First-principles data

Q: What does r2SCAN+U give for BiMnF5 (C2/c)?
A: The Curie Weiss temperature is -18 K.

Task: estimate the r2SCAN shifted to the HSE06 gap with spin–orbit coupling result for LaBiOTe2 (P4/nmm, tetragonal).
Answer: refractive index at 589 nm (across c) 1.63 and refractive index at 589 nm (along c) 3.63

Task: estimate the r2SCAN with spin–orbit coupling result for NaLuPo2 (R-3m, rhombohedral).
Answer: valence spin splitting 0.00 meV, valence spin splitting coefficient α 0.00 eV Å, conduction spin splitting 0.00 meV and conduction spin splitting coefficient α 0.00 eV Å

Q: What does r²SCAN give for calcium actinium aluminum oxide (CaAcAl3O7) (P2_1, monoclinic)?
A: The electrons per atom (filled shells, Al 3p) is 0.7, the band centre from the valence band top (filled shells, Al 3p) is -2.92 eV, the electrons per atom (filled shells, Ac 6d) is 1.1, the band centre from the valence band top (filled shells, Ac 6d) is -2.24 eV, the electrons per atom (filled shells, Ac 5f) is 0.4 and the band centre from the valence band top (filled shells, Ac 5f) is -1.84 eV.

Task: estimate the r²SCAN result for BaLa3Au4 intermetallic (Pm, monoclinic).
Answer: width of hyperbolic range 0.00 eV and mean interband ε2 from 800 to 2500 nm 38

Task: estimate the r2SCAN+rVV10 shifted to the HSE06 gap result for C2H3O7PU (P2_1/c, monoclinic).
Answer: refractive index at long wavelengths 1.71, electronic permittivity 2.94, refractive index at 589 nm 1.74, birefringence at long wavelengths 0.100, birefringence at 589 nm 0.096 and Abbe number 44

Task: estimate the r²SCAN result for K2CdF4 (Pbam).
Answer: mean electron effective mass 0.61 electron masses

Q: What does r²SCAN give for Pd8GeSb2 (C2/m)?
A: The calculated band gap with spin-orbit coupling is 0.00 eV.

Q: What does r²SCAN give for Au2ZnGa intermetallic (C2/c, monoclinic)?
A: The volume is 17.6 Å³ per atom.

Q: What does r²SCAN give for Hf3NiRh2Ga3 intermetallic (P-62m, hexagonal)?
A: The quadrupole coupling size (Ni) is 17.6 MHz, the highest NQR line (Ni) is 8.78 MHz, the field gradient Vzz (Rh) is 16.6 ×10²¹ V/m², the field gradient's asymmetry (Rh) is 0.00, the field gradient Vzz (Ga) is 4.64 ×10²¹ V/m² and the field gradient's asymmetry (Ga) is 0.81.

Q: What does r²SCAN give for KTaCl2F4 (P4_2/mcm, tetragonal)?
A: The mean Bader basin volume (K) is 21.4 Å³, the mean Bader basin volume (Ta) is 9.3 Å³, the mean Bader basin volume (Cl) is 31.3 Å³ and the mean Bader basin volume (F) is 17.2 Å³.

Task: estimate the r²SCAN result for PdPt4Au2 (Cmmm).
Answer: reflectance (450 nm) 65 %, reflectance (550 nm) 69 %, reflectance (633 nm) 73 % and reflectance (650 nm) 73 %